Simulation summary

Zn2SSe in P3m1, #156, (0001) in-plane biaxial strain of +1.2% by Stillinger-Weber (force field) -> total energy per atom referenced to zero strain 2.524 meV atom⁻¹, average in-plane normal stress (+ tensile, − compressive) 1.564 GPa
CrLa2O6 in I-42m, #121, (001) in-plane biaxial strain of -0.5% by DFT (PBE) -> ε_⊥ (normal to the (001) plane) 0.536 %
NiCoSi4 in P4/mmm, #123 by SevenNet-0 (machine-learned potential) -> volume 13.1 A^3/atom
ZnAgLa2Sb4 in P-4m2, #115 by RPBE -> volume 27.9 A^3/atom
rock-salt ytterbium monoselenide in Fm-3m, #225, (001) in-plane biaxial strain of +3% by TPSS (remark: 4f levels left out) -> total energy per atom referenced to zero strain 18.46 meV atom⁻¹, average in-plane normal stress (+ tensile, − compressive) 3.572 GPa
AgW2 in Fmmm, #69 by EAM (force field) (remark: without LO-TO splitting) -> highest Γ-point phonon frequency 200 cm⁻¹
SnSi2 in I-4m2, #119 by DFT (PBE) -> arithmetic mean of the Voigt and Reuss shear moduli 43.72 GPa, VRH Young's modulus 106.8 GPa, C11 128.4 GPa, C12 21.22 GPa, C13 41.85 GPa
barium iron niobate in Amm2, #38, (001) in-plane biaxial strain of +1.6% by DFT (PBE) -> magnetic moment 0.43 Bohr magnetons per atom
Pt3Hf2Se10 in P-3m1, #164 by PBE+D3(BJ) -> enthalpy of formation -0.76 eV per atom
AlInN2 in Cm, #8, uniaxially strained by +3% along [100] by DFT-LDA -> electron band mass 0.17 mₑ
sodium chromite in C2/m, #12, uniaxially strained by +3% along [001] by PBEsol+U -> largest local magnetic moment (spin contribution) 2.662 μB
silicon carbide in R-3m, #166 by DFT (PBEsol) -> enthalpy of formation 0.06 eV per atom; vs observed: SiC (phase not stated): formation enthalpy -15 kcal/mol (298 K)
RuPtGeSi in P4mm, #99 by DFT (PBEsol) -> volume 14.4 A^3/atom
CoSi in F-43m by DFT (PBE) (remark: doubtful: it includes the strain energy of another functional's geometry) -> enthalpy of formation 0.39 eV per atom; vs observed: CoSi (P213): formation enthalpy -100.4 kJ/mol (298 K)
MnLi2Cl4 in Fmmm, #69 by DFT-LDA (remark: doubtful: it includes the strain energy of another functional's geometry) -> enthalpy of formation -1.55 eV per atom
Ga3AsSb2 in I-4m2, +4.5% biaxial strain in the (001) plane, other dimensions held by MACE-MPA-0 (machine-learned potential) -> total energy per atom referenced to zero strain 35.16 meV atom⁻¹, average in-plane normal stress (+ tensile, − compressive) 4.124 GPa
Mg3Cd2O5 in I4/mmm, +2.4% biaxial strain in the (100) plane, other dimensions held by LAK (remark: doubtful) -> directional harmonic mean hole mass ⟨1/m_h*⟩⁻¹ 0.737 mₑ
InLu2Mg in Fm-3m, #225 by DFT (PBEsol) -> compression modulus 61 GPa
BiTlRb2Cl6 in Fm-3m, #225 by DFT (PBEsol) -> enthalpy of formation -1.40 eV per atom
Al2SbP in R3m, #160 by DFT (PBEsol) -> arithmetic mean of the Voigt and Reuss shear moduli 35.26 GPa, VRH Young's modulus 89.71 GPa, C11 117.6 GPa, C12 40.57 GPa, C13 35.56 GPa
RbKMg2F6 in P4/mmm, -1.6% biaxial strain in the (001) plane by HSE06@PBE -> computed band gap 9.73 eV
BiInZn6 in R-3m, #166 by PET-MAD-S 1.6 (machine-learned potential) -> enthalpy of formation 0.13 eV per atom
Ru4GeSi3 in P2_1, #4, with the lattice vectors of Co4GeSi3 by HSE06 hybrid DFT -> computed band gap 0.63 eV
AlGa2NSb2 in Imm2, #44 by DFT (PBE) -> volume 22.2 A^3/atom
Ni2MgK3F9 in P4/mmm, #123 by r2SCAN meta-GGA -> magnetic moment 0.00 Bohr magnetons per atom
Sn2CuAg5 in Pm, #6 by DFT (PBEsol) -> volume 17.5 A^3/atom
Pd3Nb4P8 in P-4m2, #115 by PET-OMat-S (machine-learned potential) (remark: without LO-TO splitting) -> highest Γ-point phonon frequency 347 cm⁻¹
Ni6Pt3Fe2Mn in Pmm2, #25, under biaxial strain of +3.6% in the (100) plane, other dimensions fixed by LAK -> DOS near E_F (about ±0.4 eV) 0.443 states/eV per atom, spin polarization near the Fermi level -38.47 %, largest local magnetic moment (spin contribution) 3.939 μB
monoclinic tungsten trioxide in P2_1/c, #14, (001) in-plane biaxial strain of -2% by DFT (PBEsol) -> longest O–neighbour distance in the first coordination sphere 1.993 angstrom, ε_⊥ (normal to the (001) plane) 0.821 %
SnSi4C5 in Imm2, #44, (001) in-plane biaxial strain of -4.5% by GFN1-xTB (tight binding) -> total energy per atom referenced to zero strain 52.44 meV atom⁻¹, average in-plane normal stress (+ tensile, − compressive) -16.80 GPa
NbTaN2 in P3m1, #156 by PET-OMat-S (machine-learned potential) -> volume 13.4 A^3/atom
TaNbC in P3m1, -1.5% biaxial strain in the (11-20) plane by DFT (PBEsol) (remark: doubtful) -> Fermi velocity averaged over the Fermi surface 3.088 10⁵ m/s